Calculated properties

crystal & case & theory & remark & reaction energy with the products still adsorbed, referenced to the separated reactants [eV] \\
\hline
bare Ru(0001) surface & reaction Ru(EtCp)2 → C14H17Ru* + H* (by C-H scission; Ru(EtCp)2 = bis(ethylcyclopentadienyl)ruthenium) at a full inhibitor layer of 1,3-dimethylimidazol-2-ylidene (bound by IMe → C5H7N2* + ½ H2; 3.8 per nm²), 1.57 nm² cell & r²SCAN+rVV10 & not checked against measurements & 1.84 \\